Simulation summary

Q: What does rev-vdW-DF2 give for the decomposition of CH₃C(O)CHC(CH₂)O* into CH₃CCHC(CH₂)O* and O* over Ni/Si-terminated NiSi(010) (lattice constants ordered b < a < c) (remark: not checked against measurements)?
A: The energy change of the surface reaction, each species adsorbed on its own is -0.72 eV.